HSE gives F6 Mg1 Sn1 (P4/mmm, no. 123) (P4/mmm order with 67% unlike pairs) a calculated band gap of 5.3 eV.
rSCAN predicts that Cu1 Nb3 (Pm-3n, no. 223) has a calculated band gap of 0.0 eV.
DFT-LDA predicts that Br2 H6 S1 Se1 (R3m, no. 160) (+1% biaxial strain in the (0001) plane, other dimensions held) has a calculated band gap of 4.0 eV.
SOGGA gives Mn2FeAl3 (P4/mmm) a calculated band gap of 0.0 eV.
PBE0 predicts that P (R-3m, no. 166) (+2.4% uniaxial strain along [0001]) has a calculated band gap of 4.5 eV. When unstrained P (black, Cmce) is measured, the band gap is 0.34 eV (298 K, thermal gap).
HSE gives Hg1 Se1 Te4 Zn4 (Cm, no. 8) (at 6 GPa) a calculated band gap of 1.7 eV.
M06-SX gives C6H8N2O4 (P21/c) a calculated band gap of 4.7 eV.
GGA-PBEsol predicts that Hf1 O4 W1 (P4/nmm, no. 129) (+2% biaxial strain in the (001) plane) has a calculated band gap of 0.0 eV.
HSE gives Al8N2P4SbAs (Fmm2) (+1.5% uniaxial strain along [001]) a calculated band gap of 0.7 eV.
optB88-vdW gives Mg6 W1 (Fm-3m, no. 225) a calculated band gap of 0.0 eV.
LDA (VWN) predicts that As1 Nb1 Sn1 (P4/nmm, no. 129) (on the lattice of NbGeAs) has a calculated band gap of 0.0 eV.
r2SCAN+D3(BJ)-ATM gives Ba2Pt2Pd2As3 (I-4m2) a calculated band gap of 0.0 eV.
M08-SO gives Li4 O5 U1 (I4/m, no. 87) a calculated band gap of 8.0 eV.
HSE predicts that Ag2ZnGeSSe3 (Cm) has a calculated band gap of 1.0 eV.
MVS gives GdNi2P2 (I4/mmm) a calculated band gap of 0.0 eV.
SCAN gives Co1 Ga4 Sc5 (P4/mmm, no. 123) (-1% biaxial strain in the (001) plane) a calculated band gap of 0.0 eV.